WMo3N4 (Fdd2) was studied in MACE-MPA-0 (machine-learned potential), where its speed of sound (shear waves, polycrystal) equals 4.416 km/s and its θD^el equals 681.6 K.
Within WC, rhombohedral ordered HgS0.5Se0.5 (R-3m, #166) is found to have a speed of sound (shear waves, polycrystal) of 1.641 km/s and a θD^el of 197.6 K.